Task: estimate the r2SCAN meta-GGA result for the point defect Os_{Ga} in beta-gallium(III) oxide (global-minimum configuration found for each charge state) (remark: the supercell may bias an open shell's anisotropy; not checked against measurements).
Answer: formation energy sensitivity to equibiaxial tensile strain in the (001) plane for the defect with charge 0, ∂E_form/∂ε -96 meV/% and formation energy change per unit tensile strain under [100] uniaxial stress, defect charge 0 -10 meV/%

Task: estimate the DD-r2SCAN result for the point defect Y_{Sn} in cassiterite (tin dioxide) (global-minimum configuration found for each charge state) (remark: the supercell may bias an open shell's anisotropy; not checked against measurements).
Answer: formation energy sensitivity to equibiaxial tensile strain in the (001) plane for the defect with charge 0, ∂E_form/∂ε -165 meV/% and formation energy change per unit tensile strain under [100] uniaxial stress, defect charge 0 -33 meV/%

Q: What does HSE06 hybrid DFT give for the Al_{Hf}-N_{O} complex in ferroelectric orthorhombic hafnia (global-minimum configuration found for each charge state) (remark: the supercell may bias an open shell's anisotropy; not checked against measurements)?
A: The strain derivative of the defect formation energy, dE_f/dε, for biaxial tension in the (001) plane, q = +3, E_F at the VBM is -78 meV/% and the formation energy strain slope, uniaxial tension ∥ [100], q = +3, E_F − E_VBM = 0 is -61 meV/%.

Q: What does r2SCAN meta-GGA give for Al on Si's site next to interstitial O in β-Si3N4 (space group P63/m) (in its lowest form at each charge) (remark: the supercell may bias an open shell's anisotropy; not checked against measurements)?
A: The formation energy sensitivity to equibiaxial tensile strain in the (001) plane for the defect with charge 0, ∂E_form/∂ε is -146 meV/%, the rate of change of the formation energy with uniaxial-stress tensile strain along [100], q = 0, lowest value over orientations is -51 meV/% and the strain sensitivity of the defect formation energy under [100] uniaxial tensile stress, signed maximum over orientations (q = 0) is -38 meV/%.

Q: What does HSE06 hybrid DFT give for the point defect Te_{O} in alpha-quartz silica (global-minimum configuration found for each charge state) (remark: the supercell may bias an open shell's anisotropy; not checked against measurements)?
A: The strain derivative of the defect formation energy, dE_f/dε, for biaxial tension in the (001) plane, q = +1, E_F at the VBM is -130 meV/%, the dE_f/dε for uniaxial stress ∥ [100] (ε > 0 in tension, q = +1, E_F = E_VBM, min. over orientations) is -112 meV/% and the upper limit over orientations of the formation energy vs. tensile strain slope, uniaxial stress along [100], charge +1, Fermi energy at the valence band edge is -37 meV/%.

Task: estimate the r2SCAN meta-GGA result for the point defect N_{i} in monoclinic zirconium dioxide (space group P21/c, monoclinic) (global-minimum configuration found for each charge state) (remark: the supercell may bias an open shell's anisotropy; not checked against measurements).
Answer: strain derivative of the defect formation energy, dE_f/dε, for biaxial tension in the (001) plane, q = +2, E_F at the VBM -90 meV/% and formation energy strain slope, uniaxial tension ∥ [100], q = +2, E_F − E_VBM = 0 16 meV/%

Q: What does HSE06 hybrid DFT give for Ru on Ge's site in rutile GeO2 (space group P42/mnm) (in its lowest form at each charge) (remark: the supercell may bias an open shell's anisotropy; not checked against measurements)?
A: The formation energy sensitivity to equibiaxial tensile strain in the (001) plane for the defect with charge 0, ∂E_form/∂ε is -26 meV/% and the formation energy change per unit tensile strain under [100] uniaxial stress, defect charge 0 is -7 meV/%.

Task: estimate the DD-r2SCAN result for the point defect W_{i} in α-aluminum oxide (space group R-3c, rhombohedral) (global-minimum configuration found for each charge state) (remark: the supercell may bias an open shell's anisotropy; not checked against measurements).
Answer: strain derivative of the defect formation energy, dE_f/dε, for biaxial tension in the (001) plane, q = +1, E_F at the VBM -413 meV/%, dE_f/dε for uniaxial stress ∥ [100] (ε > 0 in tension, q = +1, E_F = E_VBM, min. over orientations) -162 meV/% and upper limit over orientations of the formation energy vs. tensile strain slope, uniaxial stress along [100], charge +1, Fermi energy at the valence band edge -137 meV/%

Task: estimate the HSE06 hybrid DFT result for the Al_{Zr}-V_{O} complex in ordered Hf0.5Zr0.5O2 (space group Pc, monoclinic) (ordered phase of the alloy, minimum-energy defect configuration at each q) (remark: the supercell may bias an open shell's anisotropy; not checked against measurements).
Answer: formation energy sensitivity to equibiaxial tensile strain in the (001) plane for the defect with charge 0, ∂E_form/∂ε 75 meV/% and formation energy change per unit tensile strain under [100] uniaxial stress, defect charge 0 8 meV/%

Q: What does r2SCAN meta-GGA give for the point defect Cr_{Mg} in periclase (magnesium oxide) (global-minimum configuration found for each charge state) (remark: the supercell may bias an open shell's anisotropy; not checked against measurements)?
A: The strain derivative of the defect formation energy, dE_f/dε, for biaxial tension in the (001) plane, q = +1, E_F at the VBM is 11 meV/% and the formation energy strain slope, uniaxial tension ∥ [110], q = +1, E_F − E_VBM = 0 is 5 meV/%.

Q: What does r2SCAN meta-GGA give for the point defect Na_{Ca} in cubic calcium fluoride (global-minimum configuration found for each charge state) (remark: the supercell may bias an open shell's anisotropy; not checked against measurements)?
A: The min. slope of formation energy vs. (001) biaxial tensile strain across orientational variants of the defect, charge 0 is -71 meV/%, the maximum dE_f/dε over defect orientations for biaxial tensile strain in the (001) plane, charge state 0 is 4 meV/%, the rate of change of the formation energy with uniaxial-stress tensile strain along [110], q = 0, lowest value over orientations is -21 meV/% and the strain sensitivity of the defect formation energy under [110] uniaxial tensile stress, signed maximum over orientations (q = 0) is 1 meV/%.

Task: estimate the r2SCAN meta-GGA result for the point defect Al_{Y} in cubic yttria (space group Ia-3, cubic) (global-minimum configuration found for each charge state) (remark: the supercell may bias an open shell's anisotropy; unreliable, as a carrier is only weakly bound; not checked against measurements).
Answer: (dE_f/dε_∥)_min over orientations, (001) biaxial strain, tension positive, q = -1, E_F = E_VBM 73 meV/%, upper bound over defect orientations of the formation energy change per unit tensile biaxial strain in the (001) plane, charge -1, Fermi level at VBM 103 meV/%, dE_f/dε for uniaxial stress ∥ [110] (ε > 0 in tension, q = -1, E_F = E_VBM, min. over orientations) -1 meV/% and upper limit over orientations of the formation energy vs. tensile strain slope, uniaxial stress along [110], charge -1, Fermi energy at the valence band edge 59 meV/%

Task: estimate the r2SCAN meta-GGA result for the point defect Pd_{In} in bixbyite indium(III) oxide (global-minimum configuration found for each charge state) (remark: the supercell may bias an open shell's anisotropy; not checked against measurements).
Answer: min. slope of formation energy vs. (001) biaxial tensile strain across orientational variants of the defect, charge 0 2 meV/%, maximum dE_f/dε over defect orientations for biaxial tensile strain in the (001) plane, charge state 0 53 meV/%, rate of change of the formation energy with uniaxial-stress tensile strain along [110], q = 0, lowest value over orientations -10 meV/% and strain sensitivity of the defect formation energy under [110] uniaxial tensile stress, signed maximum over orientations (q = 0) 41 meV/%

Task: estimate the DD-r2SCAN result for the B_{Si}-V_{O} complex in hafnium silicate (space group I41/amd, tetragonal) (global-minimum configuration found for each charge state) (remark: the supercell may bias an open shell's anisotropy; not checked against measurements).
Answer: formation energy sensitivity to equibiaxial tensile strain in the (001) plane for the defect with charge 0, ∂E_form/∂ε 70 meV/%, rate of change of the formation energy with uniaxial-stress tensile strain along [100], q = 0, lowest value over orientations 21 meV/% and strain sensitivity of the defect formation energy under [100] uniaxial tensile stress, signed maximum over orientations (q = 0) 46 meV/%

Task: estimate the r2SCAN meta-GGA result for the point defect Mn_{La} in hexagonal lanthana (space group P-3m1, trigonal) (global-minimum configuration found for each charge state) (remark: the supercell may bias an open shell's anisotropy; not checked against measurements).
Answer: formation energy sensitivity to equibiaxial tensile strain in the (001) plane for the defect with charge 0, ∂E_form/∂ε -9 meV/%, rate of change of the formation energy with uniaxial-stress tensile strain along [100], q = 0, lowest value over orientations -39 meV/% and strain sensitivity of the defect formation energy under [100] uniaxial tensile stress, signed maximum over orientations (q = 0) 19 meV/%

Task: estimate the HSE06 hybrid DFT result for the point defect H_{i} in cuprite (copper(I) oxide) (global-minimum configuration found for each charge state) (remark: the supercell may bias an open shell's anisotropy; not checked against measurements).
Answer: min. slope of formation energy vs. (001) biaxial tensile strain across orientational variants of the defect, charge 0 -22 meV/%, maximum dE_f/dε over defect orientations for biaxial tensile strain in the (001) plane, charge state 0 28 meV/%, rate of change of the formation energy with uniaxial-stress tensile strain along [110], q = 0, lowest value over orientations -7 meV/% and strain sensitivity of the defect formation energy under [110] uniaxial tensile stress, signed maximum over orientations (q = 0) 9 meV/%

Q: What does HSE06 hybrid DFT give for the Li_{Zn}-Sn_{Ga} complex in IGZO (space group P2/m, monoclinic) (cations ordered, energetically most favourable configuration at each charge) (remark: the supercell may bias an open shell's anisotropy; not checked against measurements)?
A: The strain derivative of the defect formation energy, dE_f/dε, for biaxial tension in the (001) plane, q = +1, E_F at the VBM is -17 meV/% and the formation energy strain slope, uniaxial tension ∥ [100], q = +1, E_F − E_VBM = 0 is -11 meV/%.

Task: estimate the r2SCAN meta-GGA result for a vanadium atom occupying a Ti lattice site in anatase (titanium dioxide) (global-minimum configuration found for each charge state) (remark: the supercell may bias an open shell's anisotropy; not checked against measurements).
Answer: formation energy sensitivity to equibiaxial tensile strain in the (001) plane for the defect with charge 0, ∂E_form/∂ε 7 meV/%, rate of change of the formation energy with uniaxial-stress tensile strain along [100], q = 0, lowest value over orientations -17 meV/% and strain sensitivity of the defect formation energy under [100] uniaxial tensile stress, signed maximum over orientations (q = 0) 23 meV/%